DFT results

| formula | case | functional | remark | O 1s core ionization energy (relative to the vacuum level of the surface with no adsorbate, calibrated using one experimental peak) [eV] | XPS chemical shift of O 1s from the substrate component [eV] |
|---|---|---|---|---|---|
| hydroxyl-covered m-HfO2(-111) with terminal OH at 2.3/nm², bridging OH at 2.3/nm² and H2O at 2.3/nm² | surface O atom (bonded to H and Hf, and to Al of the adsorbate; 0.2 Å below the adsorbate-free surface's top heavy atom) beside the adsorbed product of the step O-H* + AlMe3 → O-AlMe2* + CH4, areal coverage of 0.76 per square nanometer | HSE06 ΔSCF on r2SCAN+rVV10 geometries | its lab check passed, but had no case like this; the product may have lower forms | 536.94 | 2.21 |
| α-cristobalite SiO2(101) surface with 4.9 single silanol groups per nm² | O atom (bonded to C and Zr; accepting an H bond from O; one of 4 alike) of intact adsorbed Zr(OEt)4, areal coverage of 0.61 per square nanometer | HSE06 ΔSCF on r2SCAN+rVV10 geometries | its lab check passed, but had no case like this | 536.50 | -1.45 |